First-principles data

With r2SCAN, we obtain for Bi1 Ge1 Te3 (space group P3̄1m) (elements: Ge and Te) an energy of the cheapest swap of Ge and Te of 2.85 eV.